Simulation summary

The removal of one surface atom as GeH2(g) on Ge(111)-H surface with 1.6 nm⁻² of additional adsorbed H on top of one H per top Ge atom (surface unit cell of 1.25 nm²) was studied in RPBE//r2SCAN+rVV10 (remark: not checked against measurements; a rebuilt layer, which a real surface needn't reach; an upper bound), where its removal energy at the easiest site found, with any ligands taken from the surface equals 2.51 eV.
Within PBEsol on HSE06 geometries, Rh substituting for Ga (Rh(Ga)) in gallium nitride (charge +1, spin 1/2, about C1 symmetry, nucleus: Rh with 4 N at 1.95 to 2.00 Å, part of the defect and with the most spin) is found to have a spin density integrated over the atom's Voronoi cell of 0.510 electrons.
MgCp2 adsorbed on hydroxylated hexagonal La2O3(0001), with 10.0 OH per nm² (molecularly adsorbed at 0.83 per nm²) was studied in rev-vdW-DF2//r2SCAN+rVV10 (remark: not checked against measurements; partly dissociated, with a bond stretched by over 18%; one of several forms of this termination; the surface is metastable, as it has a lower form; a bond of the surface opens), where its binding energy to the surface (negative if bound) equals -1.44 eV.
Within HSE06 on r2SCAN geometries, brittle cleavage parallel to the (111) crystallographic plane of gallium phosphide [F4̄3m] (split across an interplanar gap of 2.36 Å, exposing gallium on one face and phosphorus on the opposite face) (remark: not checked against measurements; may depend on the slab's thickness) is found to have a work of cleavage into two relaxed (1×1) surfaces of 3.35 J/m².